Computed values

ZnCd₂Te₂Se (#9) by r2SCAN+rVV10 -> formation enthalpy -0.58 eV/atom
manganese platinum selenide (MnPt₂Se₆) (#12) by r2SCAN+rVV10 -> formation enthalpy -0.51 eV/atom
yttrium manganese tungsten oxide (YMnW₂O₈) (#2) by r2SCAN+U -> formation enthalpy -2.59 eV/atom
InSbSe (Pbam) by r²SCAN -> formation enthalpy -0.47 eV/atom
NiSnB₂O₆ (#13) by r2SCAN+U -> formation enthalpy -2.17 eV/atom
SrPt₇S₈O₃₂ (#2) by HSE06 -> formation enthalpy -1.11 eV/atom
scandium nitride (Sc₂N) (#166) by PBEsol -> formation enthalpy -1.40 eV/atom
ilmenite NaSbO3 (R-3) by HSE06 -> formation enthalpy -1.64 eV/atom
lanthanum iron germanide (LaFe₂Ge₂) (#139) by PBEsol -> formation enthalpy -0.49 eV/atom
Au2Bi3 (P63/mmc) by r2SCAN+rVV10 -> formation enthalpy 0.03 eV/atom
strontium chromium oxide (SrCr₁₀O₁₅) (#64) by r2SCAN+U -> formation enthalpy -2.33 eV/atom
Zn₂TeS (#8) by r²SCAN -> formation enthalpy -0.73 eV/atom